Calculated properties

free-standing (100) GaN slab (bct, P42/mnm) comprising 6 cation layers, Miller indices referred to a 5.5 × 5.5 × 3.2 Å cell, 2×1 surface cell, 4 H2O adsorbed per 35 Å² cell on each surface by PBEsol on r²SCAN+rVV10 geometries (remark: not checked against measurements) → energy relative to bulk wurtzite (P63mc) and isolated H2O at 0 K -115.8 meV per cation, energy of the crystal that it was cut from relative to the bulk wurtzite (P63mc) phase 114.1 meV per cation